La0.8Zr0.2O1.16N0.29/4H-SiC | dielectric-dependent PBE0 (remark: a learned potential made the glass) | computed gate dielectric bandgap 3.553 eV
Ta0.8Hf0.2O2.06N0.23/GaN | dielectric-dependent PBE0 (remark: a learned potential made the glass) | computed gate dielectric bandgap 5.061 eV
TaO2.14N0.24/GaN | dielectric-dependent PBE0 (remark: a learned potential made the glass) | computed gate dielectric bandgap 4.782 eV
Ge0.8Si0.2O2/4H-SiC | dielectric-dependent PBE0 (remark: a learned potential made the glass) | computed gate dielectric bandgap 7.137 eV
Hf0.7Sc0.3O1.85/4H-SiC | dielectric-dependent PBE0 (remark: a learned potential made the glass) | computed gate dielectric bandgap 6.205 eV
La0.6Si0.4O1.7/4H-SiC | dielectric-dependent PBE0 (remark: a learned potential made the glass) | computed gate dielectric bandgap 6.510 eV
Y0.8Si0.2O1.6/1L-WSe2 | dielectric-dependent PBE0 (remark: a learned potential made the glass; this method failed its lab check) | computed gate dielectric bandgap 6.271 eV
Lu0.7Hf0.3O1.65/GaN | dielectric-dependent PBE0 (remark: a learned potential made the glass) | computed gate dielectric bandgap 5.794 eV
amorphous Sn0.9Ta0.1O2.05 on GaN | dielectric-dependent PBE0 (remark: a learned potential made the glass) | computed gate dielectric bandgap 3.410 eV
La0.8Ga0.2O1.5/4H-SiC | dielectric-dependent PBE0 (remark: a learned potential made the glass) | computed gate dielectric bandgap 5.170 eV
Si0.8B0.2O1.38N0.35/InAs | dielectric-dependent PBE0 (remark: a learned potential made the glass; this method failed its lab check) | computed gate dielectric bandgap 8.277 eV
amorphous AlBO3 on InAs | dielectric-dependent PBE0 (remark: a learned potential made the glass; this method failed its lab check) | computed gate dielectric bandgap 8.480 eV
SiO0.8N0.8/1L-WSe2 | dielectric-dependent PBE0 (remark: a learned potential made the glass; this method failed its lab check) | computed gate dielectric bandgap 6.428 eV
In0.8Hf0.2O1.6/4H-SiC | dielectric-dependent PBE0 (remark: a learned potential made the glass) | computed gate dielectric bandgap 3.188 eV
amorphous Ta0.8Sc0.2O2.3 on GaN | dielectric-dependent PBE0 (remark: a learned potential made the glass) | computed gate dielectric bandgap 5.716 eV
Mg0.5Si0.5O0.91N0.39/4H-SiC | dielectric-dependent PBE0 (remark: a learned potential made the glass) | computed gate dielectric bandgap 5.694 eV
BeTiO3/Si | dielectric-dependent PBE0 (remark: a learned potential made the glass; this method failed its lab check) | computed gate dielectric bandgap 5.203 eV
amorphous Hf0.6Y0.4O1.54N0.17 on SiGe | dielectric-dependent PBE0 (remark: a learned potential made the glass; this method failed its lab check) | computed gate dielectric bandgap 5.218 eV
Al0.7Si0.3O0.37N0.86/GaN | dielectric-dependent PBE0 (remark: a learned potential made the glass) | computed gate dielectric bandgap 4.805 eV
Be0.9Hf0.1O1.1/GaN | dielectric-dependent PBE0 (remark: a learned potential made the glass) | computed gate dielectric bandgap 7.663 eV
Y0.7Si0.3O1.65/Ga2AsSb | dielectric-dependent PBE0 (remark: a learned potential made the glass; this method failed its lab check) | computed gate dielectric bandgap 6.551 eV
amorphous Ga0.8Ta0.2O1.7 on monolayer WS2 | dielectric-dependent PBE0 (remark: a learned potential made the glass; this method failed its lab check) | computed gate dielectric bandgap 5.476 eV
Er0.5Si0.5O1.07N0.46/GaN | dielectric-dependent PBE0 (remark: a learned potential made the glass; 4f levels left out) | computed gate dielectric bandgap 5.495 eV
In0.6Si0.4O1.7/4H-SiC | dielectric-dependent PBE0 (remark: a learned potential made the glass) | computed gate dielectric bandgap 4.580 eV
TaO1.52N0.65/4H-SiC | dielectric-dependent PBE0 (remark: a learned potential made the glass) | computed gate dielectric bandgap 3.814 eV
Ge0.5Ta0.5O1.37N0.59/4H-SiC | dielectric-dependent PBE0 (remark: a learned potential made the glass) | computed gate dielectric bandgap 4.557 eV
AlO0.33N0.78/4H-SiC | dielectric-dependent PBE0 (remark: a learned potential made the glass) | computed gate dielectric bandgap 4.364 eV
Sr0.7Dy0.3O1.15/4H-SiC | dielectric-dependent PBE0 (remark: a learned potential made the glass; 4f levels left out) | computed gate dielectric bandgap 4.455 eV
B0.9Hf0.1O0.94N0.4/4H-SiC | dielectric-dependent PBE0 (remark: a learned potential made the glass) | computed gate dielectric bandgap 7.262 eV
La0.9Sr0.1O1.45/Si | dielectric-dependent PBE0 (remark: a learned potential made the glass; this method failed its lab check) | computed gate dielectric bandgap 4.708 eV
amorphous Al2O3 on Ga2AsSb | dielectric-dependent PBE0 (remark: a learned potential made the glass; this method failed its lab check) | computed gate dielectric bandgap 7.250 eV
Lu0.6B0.4O1.5/GaN | dielectric-dependent PBE0 (remark: a learned potential made the glass) | computed gate dielectric bandgap 6.790 eV